Calculated properties

MgZnSc4O8 in F-43m | PBEsol | CBM effective mass 0.55 m_0
SnPbBr4 in P2/m, strained +3.6% in shear between [010] and [001] | SCAN | CBM effective mass 0.41 m_0
WMo3Te8 in Pmm2 | PBE (remark: doubtful) | CBM effective mass 0.56 m_0
ScIn2GaO6 in R3, uniaxially strained by +2% along [1-100], zero transverse strain | PBEsol | CBM effective mass 0.27 m_0
CsLaZr2O6 in Amm2, -3% uniaxial deformation along [010] | r²SCAN | CBM effective mass 0.67 m_0
CsTlTiF6 in P3m1 | LDA (remark: doubtful) | CBM effective mass 6.83 m_0
anti-Ruddlesden–Popper Ba4As2O in I4/mmm, +0.8% isotropic strain within the (100) plane | PBEsol+D3 | CBM effective mass 0.19 m_0
Pb3HfTi2O9 in P4/mmm | r²SCAN | CBM effective mass 0.77 m_0
MgZn3O4 in Pmm2 | PBE | CBM effective mass 0.20 m_0
GaAl3N4 in Pm, strained +1.2% in shear between [100] and [010] | PBEsol | CBM effective mass 0.27 m_0
Pb2HfTiO6 in R3m, +1% isotropic strain within the (11-20) plane | PBEsol | CBM effective mass 1.06 m_0
W3MoS8 in Imm2, +2% isotropic strain within the (010) plane | GFN1-xTB (tight binding) | CBM effective mass 0.70 m_0
K2Ca2Cl5Br in Cmmm | rev-vdW-DF2 | CBM effective mass 0.44 m_0
InAlO3 in R32, uniaxially strained by +2.25% along [1-100], zero transverse strain | LDA | CBM effective mass 0.26 m_0
AlB7N8 in Cmm2, -1% uniaxial strain along [001] | PBE+D3(BJ) (remark: doubtful) | CBM effective mass 0.77 m_0
Na4TeO5 in P-1, -3.6% isotropic strain within the (100) plane | PBE | CBM effective mass 0.44 m_0
Al2PAs in R3m | PBE+D4 | CBM effective mass 0.33 m_0
Ga2BP3 in Imm2, +1.5% isotropic strain within the (001) plane | PBEsol+D3(BJ) | CBM effective mass 0.33 m_0
MoSSe in P-6m2 | LDA (remark: doubtful) | CBM effective mass 0.62 m_0
ZrPtS2Se2, free-standing 2D crystal | LDA | CBM effective mass 0.41 m_0
ScInN2 in R-3m | PBEsol | CBM effective mass 0.69 m_0
LiMnRhO4 in Imma, +1% uniaxial strain along [100] | PBEsol | CBM effective mass 1.30 m_0
Mg4SeTe3 in P-4m2 | PBEsol | CBM effective mass 0.19 m_0
Ge4SSe3 in Pm | GLLB-SC (remark: doubtful) | CBM effective mass 0.28 m_0
TiCSi2O8 in C2 | r²SCAN (remark: doubtful) | CBM effective mass 5.52 m_0
Mg6As2BiSb in Ama2 | PBE (remark: doubtful: the gap is so narrow that the bands may be inverted) | CBM effective mass 0.08 m_0
AgCuO in Cmcm, +3% isotropic strain within the (100) plane | PBEsol (remark: doubtful) | CBM effective mass 4.55 m_0
Li4SnO4 in P-1 | PBEsol | CBM effective mass 0.50 m_0
BeCd2HgS4 in Pmm2 | GLLB-SC | CBM effective mass 0.20 m_0
Al2Ge4O11 in P-1 | rev-vdW-DF2 | CBM effective mass 0.43 m_0
SnSi2O6 in C2, -2.4% isotropic strain within the (100) plane | revPBE+D3(BJ) | CBM effective mass 0.57 m_0
GeSi2O6 in C2 | PBE | CBM effective mass 0.54 m_0